First-principles data

Crystal	System	Functional	Remark	Result
monolayer of PtSe2 stacked on an identically oriented SnS2 monolayer in the AbC BcA arrangement	sites lettered from the bottom, anions in capitals, strained to a common lattice	DFT-LDA	not checked against measurements	total energy relative to the AbC AbC-stacked bilayer 4.33 meV per unit cell; interlayer gap Δz between the interfacial atomic planes 2.759 Å; ΔV (top vacuum − bottom vacuum) 74.1 mV; wavenumber of the rigid-layer shear mode 20.8 cm⁻¹; layer-breathing mode (LBM) frequency for rigid layers 35.2 cm⁻¹
reaction MoHCp2* → MoH(Cp)* + (Cp)* on Mo(110)	-	harmonic transition-state theory on optB88-vdW//rev-vdW-DF2	the same calculation in rev-vdW-DF2 missed its lab check on barriers; the saddle has no imaginary mode on a rigid slab	log10 of the forward rate coefficient in s⁻¹ at 200 °C 10.3; log10 of the forward rate coefficient in s⁻¹ at 300 °C 10.8; log10 of the forward rate coefficient in s⁻¹ at 400 °C 11.1; base-10 logarithm of the per-site reverse rate constant in s⁻¹ at 300 °C and unit coverages 8.4